Computed values

- Hf3ZrCN3 in Immm, No. 71: DFT (PBEsol) intrinsic resistivity at 300 K 11.7 μΩ cm
- BeZnGe2As4 in I-4, No. 82: DD-RSH-CAM computed minimum direct band gap 1.557 eV
- Zn5Se4Te in I-4m2, +1% biaxial strain in the (100) plane: DFT (r2SCAN) computed band gap E_g 1.44 eV
- Y4PAsBi2 in P2/m, No. 10: DFT (PBEsol) lowest ω_opt(Γ) (< 0 if imaginary) 65.02 cm^-1
- GaAl3AsSb3 in R3m, No. 160, -3% uniaxial strain along [1-100]: DFT (r2SCAN) unit-cell parameter a 4.190 Å, cell length c 42.09 Å, density 4.511 g/cc, mean distance to the closest neighbouring atom 2.564 Å, distance from gallium to the closest atom in its first coordination shell 2.603 Å, maximum first-shell Ga–neighbour separation r_max 2.643 Å
- TiCoGe in P-62m, +3.6% biaxial strain in the (0001) plane: PET-OMat-S (machine-learned potential) lowest ω_opt(Γ) (< 0 if imaginary) 41.84 cm^-1
- BaSr3Sb2O in I4mm, No. 107: SevenNet-0 (machine-learned potential) cell volume per atom 32.5 Å3/atom
- V4CrNi in P4/mmm, No. 123: PET-OMat-S (machine-learned potential) (remark: without LO-TO splitting) highest phonon wavenumber at q = 0 (without LO–TO splitting) 308 cm^-1